Simulation summary

We ran PBEsol ΔSCF on r2SCAN+rVV10 geometries on an F atom (in F5W; bonded to W, and to Si of the surface) of reacted WF6 (split into F5W (on Si) and F (on Si)) on bare Pnma-NiSi(010) (shortest cell edge along b) (areal coverage of 0.89 per square nanometer) (remark: not checked against measurements; the thin slab distorts; the surface is metastable, as it has a lower form; other products may be lower) and found that its core-level F 1s binding-energy shift (relative to F bonded to W in gaseous WF6, after adding the adsorbate-free surface's work function) is -2.52 eV.
We ran r2SCAN ΔSCF on r2SCAN+rVV10 geometries on an F atom (bonded to Hf of the surface) of reacted XeF2 (split into Xe (on Hf) and 2 × F (on Hf)) on clean monoclinic HfO2(-111) surface (areal coverage of 0.76 per square nanometer) (remark: not checked against measurements; other products may be lower) and found that its core-level F 1s binding-energy shift (relative to F bonded to Xe in gaseous XeF2) is -2.45 eV, its initial-state part of the F 1s shift (relative to F bonded to Xe in gaseous XeF2) is -1.57 eV and its final-state (screening) part of the F 1s shift (relative to F bonded to Xe in gaseous XeF2) is -0.88 eV.